Computed values

Crystal & System & Theory & Remark & Result \\
\hline
Pca2₁ ZrO$_2$ & coherent (nucleation-free) switching through Pbcm, oxygen shifting across the cation planes, (111) film, +2% biaxial strain & HSE06 on r2SCAN+rVV10 geometries & - & computed bandgap energy (at the transition state) 5.43 eV \\
tetragonal (P42/nmc) HfO2 with La on 6.25% of the cation sites and compensating vacancies on 1.56% of the O sites & clamped to the polar phase's (111) plane at +2% biaxial strain, in its own lowest orientation, one quasi-random Hf30La2O63 cell & HSE06 on r2SCAN+rVV10 geometries & not checked against measurements; the tetragonal cell is distorted, and is tetragonal only on average & computed bandgap energy (counting any defect levels) 5.82 eV \\
ZrO$_2$:(Mg,Nb) in the polar Pca2₁ phase, on 3.12% and 6.25% of cation sites respectively & cell and ions relaxed to zero stress, single Zr$_{29}$Nb$_2$MgO$_{64}$ SQS cell & HSE & not checked against measurements & computed bandgap energy (counting any defect levels) 4.76 eV \\
tetragonal (P42/nmc) HfO2 with Co on 9.38% of the cation sites and compensating vacancies on 4.69% of the O sites & stress-free, one quasi-random Hf29Co3O61 cell & r²SCAN & not checked against measurements; the tetragonal cell is distorted, and is tetragonal only on average & computed bandgap energy (counting any defect levels) 1.64 eV \\
HfO$_2$:Dy (6.25 cat%) in the monoclinic P21/c phase with compensating V_O on 1.56% of sites & cell and ions relaxed to zero stress, single Hf$_{30}$Dy$_2$O$_{63}$ SQS cell & r²SCAN & not checked against measurements; 4f levels left out & computed bandgap energy (counting any defect levels) 4.32 eV \\
polar orthorhombic (Pca21) ZrO2 with Ca on 3.12% of the cation sites and Ta on 6.25% of the cation sites & stress-free, one quasi-random Zr29Ta2CaO64 cell, uniform polarization reversal through the tetragonal structure & HSE06 on r2SCAN+rVV10 geometries & - & computed bandgap energy (at the transition state) 5.46 eV \\
tetragonal (P42/nmc) ZrO2 with Te on 6.25% of the cation sites & stress-free, one quasi-random Zr30Te2O64 cell & r²SCAN & not checked against measurements & computed bandgap energy (counting any defect levels) 3.76 eV \\
Pca2₁ HfO$_2$ with 3.12% Ba on cation sites, compensated by vacancies on 1.56% of O sites & (001) film, +1% biaxial strain, one Hf$_{31}$BaO$_{63}$ SQS, lowest-barrier unconstrained switching path found, 32 f.u. & HSE06 on r2SCAN+rVV10 geometries & - & computed bandgap energy (at the transition state) 5.62 eV \\
P42/nmc-phase ZrO$_2$ with 3.12% O-site vacancies left uncompensated & Zr$_{32}$O$_{62}$ supercell in its lowest-energy orientation, clamped to the -2% biaxially strained (111) plane of the polar phase & r2SCAN+rVV10 & not checked against measurements & computed bandgap energy (counting any defect levels) 1.28 eV \\
an antiparallel bilayer of PtS2 in AbC AcB stacking & under a vertical pressure of 8 GPa, sites lettered from the bottom, anions in capitals & rev-vdW-DF2 with spin-orbit coupling & not checked against measurements & computed bandgap energy 0.79 eV \\
Pca2₁ Hf$_{0.5}$Zr$_{0.5}$O$_2$ with 6.25% Ga on cation sites, compensated by vacancies on 1.56% of O sites & ε = -1% (biaxial), (111) film, Hf$_{15}$Zr$_{15}$Ga$_2$O$_{63}$ SQS supercell, uniform P reversal, oxygen moving across the cation planes via a Pbcm structure & HSE06 on r2SCAN+rVV10 geometries & - & computed bandgap energy (at the transition state) 4.92 eV \\
In-substituted Al$_{0.75}$Sc$_{0.25}$N in the rocksalt structure (In cation-site fraction 12.5%) & cell and ions relaxed to zero stress, single Al$_{30}$Sc$_{12}$In$_6$N$_{48}$ SQS cell & HSE06 on r2SCAN+rVV10 geometries & this method missed its lab check & computed bandgap energy (counting any defect levels) 3.04 eV \\